Calculated properties

Q: What does r2SCAN+U fit to orders, Monte Carlo give for AgFe2OF5 [Imm2] (transition: Néel)?
A: The Néel temperature from energy mapping is 439 K.

Task: estimate the r2SCAN+rVV10 result for CsZrBr3 [P-6m2].
Answer: E_f -1.65 eV/atom

Q: What does hybrid DFT (HSE06) give for the thulium indium oxide TmInO3 [R32] (remark: 4f levels left out)?
A: The computed Eg^dir is 4.39 eV.

Task: estimate the optB86b-vdW result for the barium copper selenide BaCu2Se2 [I4/mmm].
Answer: E_f -0.91 eV/atom

Task: estimate the r2SCAN+rVV10 result for NaLi2TaTe4 [P-42m].
Answer: atomic volume 39.9 A^3/atom

Task: estimate the r2SCAN+U fit to orders result for CsCoCrCl6 [F-43m] (transition: Curie).
Answer: Curie-Weiss temperature from energy mapping 224 K, width of the magnon spectrum from mapping the energies of magnetic orders onto a spin model 82 meV and spin-wave stiffness D from energy mapping 145 meV Å²

Task: estimate the DFT (r2SCAN) result for the cesium nickel oxide Cs2NiO3 [C2/c].
Answer: maximum local magnetic moment 1.86 Bohr magnetons, saturation magnetisation μ_0M_s 0.00 T and lowest energy among non-FM spin configurations, referenced to FM -4.7 meV per magnetic atom

Q: What does DFT (r2SCAN) give for Ca7FeTe8 [P3m1]?
A: The maximum local magnetic moment is 3.26 Bohr magnetons, the saturation magnetisation μ_0M_s is 0.00 T and the lowest energy among non-FM spin configurations, referenced to FM is -34 meV per magnetic atom.

Task: estimate the DFT (r2SCAN) result for cesium heptafluorotungstate(VI) [R3].
Answer: net magnetization 0.00 μB per atom

Q: What does DFT (r2SCAN) give for Mn5Ga8 [I4/mmm]?
A: The atomic volume is 15.7 A^3/atom.

Task: estimate the DFT-PBE result for ErPd2Sn [Fm-3m].
Answer: E_f -0.88 eV/atom

Q: What does hybrid DFT (HSE06) give for the lithium manganese oxide Li2Mn2O3 [I4/mmm]?
A: The computed band gap is 0.00 eV.